Calculations on Ta<sub>3</sub>W<sub>2</sub>Mo in #156 with PET-OMat-S (machine-learned potential) (remark: without LO-TO splitting) yield a top optical phonon of 220 cm⁻¹.
Calculations on ordered Ga<sub>0.6</sub>Al<sub>0.4</sub>As<sub>0.6</sub>P<sub>0.2</sub>Sb<sub>0.2</sub> in #5 with MACE-MPA-0+D3(BJ) (machine-learned potential) yield an energy of formation of -0.31 eV per atom.
With PBEsol, we obtain for MnFe<sub>6</sub>Ge<sub>6</sub> in #191 a lattice constant a of 4.932 Å, a lattice constant c of 7.881 Å, a density of 8.260 g/cm³, a mean distance to the nearest neighbour of 2.462 Å and a shortest distance between two atoms of 2.423 Å.
Calculations on Sc5Ru4Au in P4/mmm with LDA (remark: doubtful: it includes the strain energy of another functional's geometry) yield an energy of formation of -0.66 eV per atom.